the reaction Ru(C2H5)Cp(CO)2* → Ru(C2H5)Cp(CO)* + CO* on Ru(0001) precovered with 7.5 CO per nm², 1.59 nm² cell; rev-vdW-DF2; Ru-C bond length in the transition state (breaking bond) 2.61 Å; abs(ν_imag) at the TS, rigid slab 74 cm⁻¹; q_ads(TS), net Bader charge -0.40 e; zero-point energy correction to the forward activation energy -0.02 eV